DFT results

Within r²SCAN+rVV10, the (-211) facet of MoLiOBr2F3 [P-1] (remark: perhaps lowered by a distortion) is found to have a surface energy of 0.13 J m-2.
nickel metasilicate [C2/c] was studied in r²SCAN+U, where its net spin moment equals 0.00 Bohr magnetons per atom.